First-principles data

Compound & Case & Theory & Remark & Hf 4f7/2 core-electron binding energy (CEBE) from the adsorbate-free substrate's vacuum level on a scale anchored to one measured line [eV] \\
\hline
bare monoclinic HfO2(001) & surface Hf atom (bonded to 5 O, and to O of the adsorbate; 0.9 Å below the adsorbate-free surface's top heavy atom) beside reacted acetic acid (split into C2H3O (on Hf and O) and OH (on Hf)), coverage 0.95 per nm² & PBEsol ΔSCF on r²SCAN+rVV10 geometries & its lab check passed, but had no case like this; the surface is metastable, as it has a lower form; its calibration, in a metal, may not carry over; other products may be lower; less sure for a transition metal in a compound & 21.67 \\